Calculated properties

At the PBE0-D3(BJ)//ωB97X-D3(BJ) level, dissociative electron capture by gaseous BF(NH2)2 to form the BF(NH2)⁻ anion and neutral NH2 (remark: not checked against measurements) shows a 0 K thermochemical limit for the reaction of 5.15 eV.
According to PBE0-D3(BJ)//ωB97X-D3(BJ), the gas-phase ion-pair formation e⁻ + ZnMe(NEtMe) → Zn(NEtMe)⁺ + CH3⁻ + e⁻ (remark: not checked against measurements) has a 0 K thermochemical limit for the reaction of 10.28 eV.
At the B2GP-PLYP-D3(BJ)//ωB97X-D3(BJ) level, the gas-phase dissociative ionization e⁻ + ZrCl3(SMe) → ZrCl2(SMe)⁺ + Cl + 2 e⁻ (remark: not checked against measurements) shows a 0 K thermochemical limit for the reaction of 12.22 eV.
According to PBE0-D3(BJ)//ωB97X-D3(BJ), dissociative electron ionisation of an isolated BH(NH3) molecule giving neutral B(NH3), H⁺ and 2 outgoing electrons (remark: not checked against measurements; a ground state's spin is unsure) has a 0 K thermochemical limit for the reaction of 17.10 eV.
According to B2GP-PLYP-D3(BJ)//ωB97X-D3(BJ), electron-impact ion-pair formation from gas-phase WF3 giving WF2⁺ and F⁻ (remark: not checked against measurements; a ground state's spin is unsure) has a 0 K thermochemical limit for the reaction of 10.43 eV.
At the B2GP-PLYP-D3(BJ)//ωB97X-D3(BJ) level, the gas-phase dissociative electron attachment e⁻ + TeMe(SiH3) → Te(SiH3) + CH3⁻ (remark: not checked against measurements) shows a 0 K thermochemical limit for the reaction of 2.19 eV.
According to ωB97M-V//ωB97X-D3(BJ), O⁻ formation from gas-phase CO by electron attachment with loss of atomic C (remark: not checked against measurements) has a 0 K thermochemical limit for the reaction of 9.66 eV.
According to ωB97M-V//ωB97X-D3(BJ), dissociative electron ionisation of an isolated SnFCl2 molecule giving neutral SnCl2, F⁺ and 2 outgoing electrons (remark: not checked against measurements) has a 0 K thermochemical limit for the reaction of 20.31 eV.
At the ωB97M-V//ωB97X-D3(BJ) level, the gas-phase dissociative electron attachment e⁻ + Hf(NMe2)3(NEtMe) → Hf(NMe2)2(NEtMe) + NMe2⁻ (remark: not checked against measurements) shows a 0 K thermochemical limit for the reaction of 3.73 eV.
According to r2SCAN-D4//ωB97X-D3(BJ), the gas-phase dissociative electron attachment e⁻ + SiCl3(dmae) → SiCl2(dmae) + Cl⁻ (dmae: 2-dimethylaminoethoxo) (remark: not checked against measurements) has a 0 K thermochemical limit for the reaction of 0.79 eV.
According to PBE0-D3(BJ)//ωB97X-D3(BJ), the gas-phase dissociative ionization e⁻ + PHMe → PH + CH3⁺ + 2 e⁻ (remark: not checked against measurements) has a 0 K thermochemical limit for the reaction of 12.86 eV.
At the r2SCAN-D4//ωB97X-D3(BJ) level, the gas-phase dissociative ionization e⁻ + FeOCl2 → FeOCl + Cl⁺ + 2 e⁻ (remark: not checked against measurements; the double hybrid and the other functionals disagree; a ground state's spin is unsure) shows a 0 K thermochemical limit for the reaction of 15.93 eV.
At the r2SCAN-D4//ωB97X-D3(BJ) level, the gas-phase dissociative electron attachment e⁻ + Zr(NEtMe)4 → Zr(NEtMe)3 + NEtMe⁻ (remark: not checked against measurements) shows a 0 K thermochemical limit for the reaction of 3.03 eV.
At the B2GP-PLYP-D3(BJ)//ωB97X-D3(BJ) level, the dissociative attachment process e + MoOClBr → O⁻ + MoClBr in the gas phase (remark: not checked against measurements) shows a 0 K thermochemical limit for the reaction of 5.52 eV.
According to CCSD(T)//ωB97X-D3(BJ), the gas-phase dissociative electron attachment e⁻ + TeMe(CF3) → Te(CF3)⁻ + CH3 (remark: not checked against measurements) has a 0 K thermochemical limit for the reaction of -0.32 eV.
At the ωB97M-V//ωB97X-D3(BJ) level, the gas-phase dissociative electron attachment e⁻ + SnCl(OMe) → Sn(OMe)⁻ + Cl (remark: not checked against measurements) shows a 0 K thermochemical limit for the reaction of 3.29 eV.
According to r2SCAN-D4//ωB97X-D3(BJ), the gas-phase dissociative ionization e⁻ + GeCl4(NHMe2) → GeCl3(NHMe2)⁺ + Cl + 2 e⁻ (remark: not checked against measurements) has a 0 K thermochemical limit for the reaction of 9.42 eV.
At the r2SCAN-D4//ωB97X-D3(BJ) level, the gas-phase dissociative ionization e⁻ + Zr(SiH3)(OMe)3 → Zr(SiH3)(OMe)2 + OCH3⁺ (rearranged) + 2 e⁻ (remark: not checked against measurements) shows a 0 K thermochemical limit for the reaction of 12.37 eV.
At the B2GP-PLYP-D3(BJ)//ωB97X-D3(BJ) level, dissociative electron capture by gaseous NbO(OH) to form the NbO⁻ anion and neutral OH (remark: not checked against measurements; spin-contaminated) shows a 0 K thermochemical limit for the reaction of 3.66 eV.
At the ωB97M-V//ωB97X-D3(BJ) level, the dissociative attachment process e + AlCl(AsH3) → Cl⁻ + Al(AsH3) in the gas phase (remark: not checked against measurements) shows a 0 K thermochemical limit for the reaction of 1.63 eV.
According to B2GP-PLYP-D3(BJ)//ωB97X-D3(BJ), the gas-phase dissociative ionization e⁻ + Ru(cod)(CO)2 → Ru(CO)2⁺ + cod + 2 e⁻ (cod: 1,5-cyclooctadiene) (remark: not checked against measurements) has a 0 K thermochemical limit for the reaction of 10.81 eV.
According to ωB97M-V//ωB97X-D3(BJ), the gas-phase dissociative electron attachment e⁻ + CoCp(CO)(N2) → CoCp(N2)⁻ + CO (remark: not checked against measurements; the double hybrid and the other functionals disagree; a ground state's spin is unsure; spin-contaminated) has a 0 K thermochemical limit for the reaction of 0.57 eV.
According to PBE0-D3(BJ)//ωB97X-D3(BJ), the gas-phase dissociative electron attachment e⁻ + GeCl2(NMe2) → GeCl(NMe2)⁻ + Cl (remark: not checked against measurements) has a 0 K thermochemical limit for the reaction of 1.52 eV.
According to CCSD(T)//ωB97X-D3(BJ), e + AlCl2(NCO) → Cl + AlCl(NCO)+ + 2e (dissociative ionization, gas phase) (remark: not checked against measurements) has a 0 K thermochemical limit for the reaction of 12.74 eV.
According to B2GP-PLYP-D3(BJ)//ωB97X-D3(BJ), the gas-phase ion-pair formation e⁻ + Ru(CO)4(NH3) → Ru(CO)4⁻ + NH3⁺ + e⁻ (remark: not checked against measurements) has a 0 K thermochemical limit for the reaction of 9.01 eV.
According to PBE0-D3(BJ)//ωB97X-D3(BJ), the gas-phase dissociative ionization e⁻ + TiCp2Cl → TiCpCl + Cp⁺ + 2 e⁻ (remark: not checked against measurements) has a 0 K thermochemical limit for the reaction of 11.82 eV.
According to PBE0-D3(BJ)//ωB97X-D3(BJ), the gas-phase dissociative electron attachment e⁻ + InMe(iPr) → InMe⁻ + iPr (remark: not checked against measurements) has a 0 K thermochemical limit for the reaction of 0.47 eV.
At the ωB97M-V//ωB97X-D3(BJ) level, the dissociative attachment process e + TiCl4(CO) → Cl⁻ + TiCl3(CO) in the gas phase (remark: not checked against measurements) shows a 0 K thermochemical limit for the reaction of -0.46 eV.
According to B2GP-PLYP-D3(BJ)//ωB97X-D3(BJ), electron-impact ion-pair formation from gas-phase MgClBr giving MgBr⁺ and Cl⁻ (remark: not checked against measurements) has a 0 K thermochemical limit for the reaction of 8.76 eV.
According to B2GP-PLYP-D3(BJ)//ωB97X-D3(BJ), the dissociative attachment process e + IrI(CO)2 → I⁻ + Ir(CO)2 in the gas phase (remark: not checked against measurements) has a 0 K thermochemical limit for the reaction of 0.04 eV.
At the r2SCAN-D4//ωB97X-D3(BJ) level, dissociative electron capture by gaseous SnHBr2 to give SnHBr⁻ and atomic bromine (remark: not checked against measurements) shows a 0 K thermochemical limit for the reaction of 0.57 eV.
According to B2GP-PLYP-D3(BJ)//ωB97X-D3(BJ), the gas-phase ion-pair formation e⁻ + Mo(CO)5(CNMe) → Mo(CO)4(CNMe)⁻ + CO⁺ + e⁻ (CNMe: methyl isocyanide) (remark: not checked against measurements) has a 0 K thermochemical limit for the reaction of 14.31 eV.